DFT results

| formula | symmetry | system | functional | remark | result |
|---|---|---|---|---|---|
| rhombohedral SrB2PtO6 | R-3 | Ge at the B position, 12.5% Ge doping | HSE | doubtful: the cells may be in different spin or electronic states, so their differences needn't come from the stated change | computed width of the largest electronic gap close to E_F 1.914 eV; computed E_gap (HOMO-LUMO) 1.472 eV |
| tetragonal Sc2BiO2 | I4/mmm | - | GGA-PBEsol | - | lowest q = 0 optical phonon frequency ν_opt (minus sign if imaginary) 60.39 cm-1 |
| tetragonal RhPtAg | P4/nmm | Ni at the Pt position, 12.5% Ni doping | r²SCAN | - | DOS within ~0.4 eV of E_F 0.921 states/eV per atom |
| germanium diarsenide | - | 2D sheet | DFT-LDA | - | EA 4.01 eV |
| nickel | - | substitutional W impurity, on 1 of 27 sublattice sites | PBEsol+SOC | doubtful | DOS within ~0.4 eV of E_F 1.477 states/eV per atom; net spin magnetisation per cell 11.43 μB |
| orthorhombic YNiAl2 | Cmcm | - | HSE | - | mean atomic volume 17.7 A^3/atom |
| Ca2AuCu | P4/mmm | Ag substituting for Cu, 1 in 8 | GGA-PBEsol | - | ΔE_sub -0.58 eV |
| hexagonal WSnS2Se2 | P-6m2 | - | optB88-vdW | - | DOS within ~0.4 eV of E_F 0.372 states/eV per atom |
| tetragonal Mg3HfNi4 | P4/mmm | (110)-oriented surface, 8.7 Å slab | GAM | - | computed bandgap energy 0.00 eV |
| rhombohedral Sn2PtSe6 | R-3 | 2D sheet, layer count 1 | vdW-DF3-opt2 | - | cleaving energy 0.31 J/m2 |
| monoclinic CsAuTe2Se | C2/c | (001)-oriented surface, 11.4 Å slab | HSE | - | surface energy σ 0.07 J/m2 |
| γ-InSe | R3m | Ir substituting for In (site 2 of 2), 1 in 14 | PBEsol+SOC | - | net spin magnetisation per cell 1.95 μB; largest local magnetic moment (spin contribution) 0.898 μB; largest single-atom μ_orb (magnitude) 0.369 μB |
| tetragonal Hf5Te4 | I4/m | Sr at the Hf position (13-fold site), on 1 of 15 sublattice sites | r²SCAN | - | ΔE_sub 0.67 eV |
| TaPd2Cu | P4/mmm | (110) surface, 10.0 Å film | rMS-RPBEl | doubtful: it includes the strain energy of another functional's geometry | surface energy σ 1.96 J/m2 |
| tetragonal MgSc2Au2 | P4/mbm | (100)-oriented surface, 11.5 Å slab | r²SCAN | - | workfunction 3.47 eV |
| tetragonal TiWRh3Co3 | P-4m2 | neutral Co vacancy defect (next to 4 Co, 4 Rh and 4 W), periodic cell with 32 atoms | GGA-PBEsol | - | DOS within ~0.4 eV of E_F 0.906 states/eV per atom |